DFT results

| formula | system | functional | isotropic ¹⁷O hyperfine coupling a [MHz] | axial ¹⁷O hyperfine coupling b (A∥ = a + 2b) [MHz] | quadrupole coupling eQVzz/h of ¹⁷O [MHz] | net spin on the atom (in its Voronoi cell) [electrons] |
|---|---|---|---|---|---|---|
| anatase (titanium(IV) oxide) | yttrium–yttrium defect pair (Y_Ti–Y_Ti), charge -1, spin 1/2, about C1 symmetry, nucleus: O with 2 Ti at 2.05 to 2.25 Å and 1 Y at 2.37 Å, with the most spin | DD-PBE0 on HSE06 geometries | -40.6 | -128 | -14.4 | 0.874 |